compound  system  theory  remark  isotropic hf interaction constant a of ⁶⁹Ga [MHz]  anisotropic part (A∥ − a_iso)/2 of the ⁶⁹Ga hyperfine interaction [MHz]
GaN (gallium mononitride)  ruthenium at the gallium position, charge -1, spin 2, about Cs symmetry, nucleus: Ga with 4 N at 1.90 to 1.96 Å, 3.24 Å from the atom with the most spin, mean of 2 alike  PBEsol on HSE06 geometries  the ground state is unsure; the isotropic part lacks core polarization  5.56  -0.67